[PBEsol+DMFT] barium titanium oxide BaTiO3 [C2221], H atom occupying an O lattice site (H(O)) (site 5 of 5), 1/18 substitution (remark: doubtful: the result may have an error that comes from the set-up or the analysis): long-time d-shell moment in the paramagnet (maximum over sites) = 0.059 μ_B, largest unscreened (instantaneous) d-shell local moment = 1.113 μ_B
[r²SCANh] In4Ag2AsPTe4 [C222]: calculated VBM–CBM gap = 0.64 eV
[HISS] Y2ScNiZn2 intermetallic [P2/m]: V/N = 20.4 Å³/atom
[HISS] niobium iron phosphide NbFeP [Pnma]: calculated VBM–CBM gap = 0.00 eV
[DFT (PBEsol)] MgAg4Al2 intermetallic [R-3m]: DOS near EF (about ±0.4 eV) = 0.269 states/eV per atom
[WC] (101) Ti6CBi2 surface [I4/mmm], film thickness 9.7 Å: WF = 3.62 eV
[r2SCAN meta-GGA] potassium palladium fluoride K2PdF4 [C2/m]: V/N = 17.1 Å³/atom
[DFT (PBEsol)] HgZnSe2 [Pna21] (remark: doubtful: the gap is so narrow that the bands may be crossed or inverted): calculated VBM–CBM gap = 0.06 eV